- Sc2Pd2Ge (space group C2/c), (100) surface, 8.5 Å film: DFT-HSE06 work function 3.10 eV
- tetragonal Ti-Pt-Pd-Au compound TiPtPdAu(1 0 0) surface (space group I-4m2), film 3.9 angstroms in thickness: DFT-r2SCAN work function 5.11 eV
- monoclinic SrPt2SnAs (strontium platinum tin arsenide) (space group P21/m), (1 0 0) face, film 9.1 angstroms in thickness: DFT (LDA) work function 3.95 eV
- Sc2In3 (space group P4/m), (100) surface, 10.6 Å film: DFT-r2SCAN work function 3.85 eV
- Nb-Rh-Pt compound NbRhPt3, (001) film, film thickness ca. 8 Å, Miller indices {110} in the underlying tetragonal lattice, Ta substitution at the outermost Nb positions: DFT-HSE06 work function 4.97 eV
- NiAg2Zn5 (space group I4/mmm), (100) surface, 6.0 Å film: GAM work function 4.34 eV
- Ag5Sn (space group Cmmm), (100) surface, 6.3 Å film: DFT-PBEsol work function 4.36 eV
- BaZn2Bi2 (space group P-3m1), (10-11) surface, 10.8 Å film: optPBE-vdW work function 3.79 eV
- orthorhombic ScGe (scandium germanide) (space group Pnma), (0 0 1) face, film 5.4 angstroms in thickness: DFT-r2SCAN work function 3.62 eV
- tetragonal Mg-La-Zn-In compound MgLaZn2In(1 0 0) surface (space group I-4m2), film 4.4 angstroms in thickness: DFT-r2SCAN work function 3.51 eV
- hexagonal TaAgS2 (tantalum silver sulfide) (space group P63/mmc), (10-10) face, film 5.7 angstroms in thickness: DFT-PBEsol work function 4.42 eV
- tetragonal Sc-Zr-Ti-Al compound ScZrTiAl(1 0 0) surface (space group P4/nmm), film 10.4 angstroms in thickness: MS1 work function 3.47 eV
- Ti3RhPt2, (110) film, about 8 Å thick ({110} on the underlying tetragonal axes): DFT-r2SCAN work function 4.16 eV
- GeSiC (space group I-4m2), (100) surface, 6.6 Å film: r²SCAN+D3(BJ) (remark: doubtful) work function 4.52 eV
- CoSn4 (space group I41/acd), (001) surface, 17.3 Å film: DFT-PBEsol work function 4.23 eV
- hexagonal C1 Hf1 Nb1 Sn1(11-20) surface (space group P63mc), film 8.1 angstroms in thickness: r²SCAN+SOC work function 3.80 eV
- orthorhombic Rh-Pd compound RhPd5(0 1 0) surface (space group Cmmm), film 17.4 angstroms in thickness: DFT-PBEsol work function 5.17 eV
- monoclinic Ru-Pt-Ni compound Ru3Pt2Ni(0 1 0) surface (space group Cm), film 5.4 angstroms in thickness: DFT-HSE06 (remark: doubtful) work function 4.67 eV
- monoclinic V-W-Cr compound V3WCr(1 1 0) surface (space group C2/m), film 8.7 angstroms in thickness: DFT-HSE06 work function 3.72 eV
- tetragonal La1 Ni1 Rh1 Sb1 Sn1(1 0 0) surface (space group P4/nmm), film 6.6 angstroms in thickness: r²SCAN+rVV10 work function 4.00 eV
- FeB2 (iron boride), (10-10) film, t ≈ 10 Å, outermost Fe atoms replaced with Ru: DFT-r2SCAN work function 4.68 eV
- orthorhombic Mg-Ni-In compound MgNiIn(1 0 0) surface (space group Pnma), film 8.5 angstroms in thickness: DFT (LDA) work function 4.05 eV
- tetragonal C1 Hf1 N2 Zr2(1 0 0) surface (space group I4/mmm), film 9.7 angstroms in thickness: MS0 work function 2.80 eV
- Y-Ir-Ga compound YIr4Ga6, (001) film, approximately 9 Å thick, indexed in the ordered unit cell, with Al on the outermost Ga sites: mBEEF work function 4.66 eV
- Cr2Rh2C (chromium rhodium carbide), (10-11) film, approximately 9 Å thick, indexed in the ordered unit cell, with Fe on the outermost Cr sites: DFT-PBEsol work function 4.88 eV
- Sc2Ni6Si (scandium nickel silicide), (100) film, approximately 8 Å thick, indexed in the ordered unit cell, with Co on the outermost Ni sites: DFT-r2SCAN (remark: doubtful) work function 4.14 eV
- Ta-V-Mo compound TaVMo, (100) film, approximately 8 Å thick, indexed in the ordered unit cell, with Cr on the outermost V sites: DFT-r2SCAN (remark: doubtful) work function 3.68 eV
- Ca2Zn3Al (space group Cm), (010) surface, 6.7 Å film: DFT-PBEsol work function 3.70 eV
- trigonal Mn-Ni-Ga compound MnNi3Ga2(10-10) surface (space group P-3m1), film 3.5 angstroms in thickness: DFT-PBEsol work function 4.56 eV
- Nb6Mo5Ru (space group Immm), (001) surface, 20.3 Å film: r²SCAN+D3(BJ)-ATM work function 4.53 eV
- Ba-Ag compound BaAg, (010) film, film thickness ~10 Å: DFT-PBEsol work function 2.59 eV
- tetragonal Rh-Pd compound RhPd8(1 1 0) surface (space group I4/mmm), film 11.6 angstroms in thickness: DFT-PBEsol work function 5.21 eV